DFT results

We ran revPBE on the (100) TaNbAsP surface (space group Imm2, No. 44) (t_film = 10.1 Å) and found that its density of states within about 0.2 eV of the Fermi level is 0.485 states/eV per atom.

We ran PBEsol on a neutral Va_V center in Na3VO4 (space group I-42m, No. 121) (32-atom simulation cell) and found that its mean outward shift of the defect site's first shell of neighbours is -0.464 Å and its largest shift of a host atom is 1.405 Å.

We ran r2SCAN+D3(BJ) on a sheet of In4Ga2TeSe5 (space group Cm) (1 layer) and found that its electron affinity is 4.22 eV.

When Lu8Te (space group P-62m, No. 189) is calculated with r2SCAN, the density of states within about 0.4 eV of the Fermi level is 0.891 states/eV per atom.

When 2H-TaS2 (space group P63/mmc, No. 194) is calculated with PBE (remark: doubtful), the density of states within about 0.4 eV of the Fermi level is 0.618 states/eV per atom.

We ran PBEsol on a neutral Gd_i center in rhombohedral GdOF (24-atom simulation cell) and found that its largest shift of a host atom is 0.160 Å.

When the (110) surface of rock-salt LiCl (space group Fm-3m) (10.7 Å film) is calculated with PBE, the surface energy is 0.29 J/m2.

When a neutral Al_i center in GaAl3B2N6 (space group Cm, No. 8) (36-atom simulation cell) is calculated with PW91, the net spin moment of the cell is 1 μB and the largest spin moment on one atom is 0.078 μB.

When SiGeO4 (space group P63mc, No. 186) is calculated with PBE (remark: doubtful: it includes the strain energy of another functional's geometry), the energy of mixing from SiO2 and GeO2 in the P63/mmc structure is 5.424 meV/atom.

We ran SCAN on Pd2Si (space group P-62m) and found that its computed band gap is 0.00 eV. In the lab, it shows a band gap of 0 eV (a metal, no gap).

When a Ca_La center in t-LaNbO4 (1 of 4 replaced) is calculated with PBE (remark: doubtful: it relaxed to a cell whose proportions differ from the given one's by over 8%), the net spin moment of the cell is 0.999 μB and the largest spin moment on one atom is 0.078 μB.

When Zr4CN3 (space group C2/m, No. 12) is calculated with r2SCAN+D3(BJ) (remark: doubtful: the average over energy may be far from the value at the Fermi level itself, and can even change the other way), the density of states within about 0.4 eV of the Fermi level is 0.256 states/eV per atom.

When the (110) CaF2-type NiSi2 surface (t_film = 9.5 Å) is calculated with PBE, the density of states within about 0.2 eV of the Fermi level is 0.319 states/eV per atom.

We ran PET-OMat-S+D3(BJ) (machine-learned potential) on Al3InGa2Se4S2 (space group Cm, No. 8) and found that its shear modulus (Hill average) is 17.24 GPa, its Young's modulus (Hill average) is 43.33 GPa, its highest zone-centre vibration of the computed cell is 450.6 cm⁻¹ and its energy of mixing from In2GaSe2S and Al2GaSe2S in the Cm structure is -4.707 meV/atom.

We ran PBEsol on a neutral In_Al center in Sc2In2AlN5 (space group R3m, No. 160) (40-atom supercell, elemental reference states) and found that its defect formation energy is 2.94 eV.

We ran PBE on Na4SeSO8 (space group F222, No. 22) and found that its mean distance from Se to its 4 nearest neighbours is 1.675 Å.

When HfTiGe2 (space group Amm2, No. 38) is calculated with PET-MAD-S 1.6 (machine-learned potential) (remark: without LO-TO splitting), the top optical phonon is 270 cm-1.

We ran PBEsol on the (010) Ca2AgGe surface (space group Amm2, No. 38) (t_film = 7.7 Å) and found that its density of states within about 0.2 eV of the Fermi level is 0.605 states/eV per atom.

We ran LDA on the (110) AlFe2Si surface (space group Fm-3m, No. 225) (t_film = 7.9 Å) (remark: doubtful) and found that its density of states within about 0.2 eV of the Fermi level is 1.252 states/eV per atom.

When the (100) surface of Ga2Al3P2As3 (space group Imm2) (4.0 Å film) is calculated with PBEsol, the ionization energy is 5.45 eV.

When a neutral Vac_In center in cubic InN (32-atom host supercell, N-rich regime) is calculated with PBE (remark: doubtful: it includes the strain energy of another functional's geometry), the defect formation energy is 5.93 eV.

When the (010) surface of W3MoSi8 (space group Immm) (11.8 Å film) is calculated with PBEsol, the work function is 4.51 eV.

We ran HSEsol on Al4PAs2Sb (space group R3m, No. 160) and found that its computed smallest direct gap is 1.357 eV.

When a neutral S_Co center in NiCo2S4 (space group I41/amd, No. 141) (28-atom supercell, elemental reference states) is calculated with revTPSS (remark: doubtful: it includes the strain energy of another functional's geometry), the defect formation energy is 2.82 eV.

When ScAlO3 (space group C2/m) is calculated with SevenNet-l3i5 (machine-learned potential) (remark: without LO-TO splitting), the top optical phonon is 754 cm-1.

When the (010) surface of ZrGeSi (space group Fdd2) (11.4 Å film) is calculated with PBE, the work function is 3.53 eV.

When the (110) SiSe2 surface (space group I-42d, No. 122) (t_film = 8.5 Å) is calculated with PBE, the mean distance to the nearest neighbour is 2.230 Å, the distance between the film's outermost nuclei is 8.326 Å and the shortest distance between two atoms is 2.094 Å.

We ran HSE06 on an ultrathin sheet of BN (space group Fmm2, No. 42) (4 ML) and found that its computed band gap is 5.00 eV. Experimentally, BN (hexagonal, P63/mmc) has a band gap of 5.9 eV (monolayer, 298 K, approximate value).

When the (11-20) RhCo surface (space group R-3m, No. 166) (t_film = 6.6 Å) is calculated with PBE, the mean distance to the nearest neighbour is 2.498 Å, the distance between the film's outermost nuclei is 5.184 Å and the shortest distance between two atoms is 2.398 Å.

When an ultrathin sheet of W2SSe3 (space group Pmn21, No. 31) (1L) is calculated with r2SCAN+D3(BJ) (remark: doubtful), the electron affinity is 3.85 eV.

We ran r2SCAN on the (11-20) CaCdGeP2 surface (space group P63mc, No. 186) (t_film = 4.0 Å) and found that its computed band gap is 0.67 eV.

When a sheet of ZrSnS2Se2 (space group Pm) (1 layer) is calculated with HSE03 (remark: doubtful), the ionization energy is 6.27 eV.